First-principles data

At the PET-OMAD-S (machine-learned potential) level, Ga2PN in P4/mmm, #123 (+2.4% biaxial strain parallel to (001), zero out-of-plane strain) (remark: without LO-TO splitting) shows a highest optical phonon frequency at Γ of 401 cm⁻¹.
At the HSE06 level, YSc2InN4 in P4mm (+2.25% biaxial strain in the (001) plane, other dimensions held) shows a calculated band gap of 1.5 eV.
At the r2SCAN level, Pt3V in Fmmm, #69 shows an a-axis length of 5.459 Å, a cell length b of 5.461 Å, a c lattice constant of 7.905 Å, a theoretical density of 17.93 g cm⁻³, a mean NN distance of 2.729 Å and a mean separation ⟨d⟩ between vanadium and its 12 closest neighbors of 2.752 Å.
At the LDA level, TaAl in P21/m shows a volume per atom of 16 Å^3/atom.
According to PET-OMAD-S+D3(BJ) (machine-learned potential), In3TeS2 in C2/m, #12 has a polycrystalline shear modulus in the Voigt-Reuss-Hill approximation of 12.84 GPa, a Young's modulus (Voigt–Reuss–Hill average) of 33.86 GPa, a highest zone-center phonon frequency of the computed cell of 297.4 cm⁻¹, an InTe–InS mixing energy (R-3m endmembers as reference) of 13.09 meV atom⁻¹ and a Hill-averaged Poisson ratio of 0.318.
According to HISS, In2MoNaF6 in Fm-3m, #225 has a net magnetization of 0.3 μB per atom.
At the r2SCAN+rVV10 level, ZnIrTa in Imm2, #44 shows a mean density of states in a window of roughly ±0.2 eV centred on E_F of 0.506 states/eV per atom and a ⟨v_F⟩ of 5.177 10⁵ m/s.
According to SOGGA, ZnPtHf4 in P4/mmm, #123 has a mean density of states in a window of roughly ±0.2 eV centred on E_F of 0.654 states/eV per atom.